DFT results

formula, symmetry, system, functional, density of states within about 0.4 eV of the Fermi level [states/eV per atom]
In3Pd4, "R-3, No. 148", "Pb-on-In substitution (Pb_In), 1 in every 12 substituted", r2SCAN, 0.330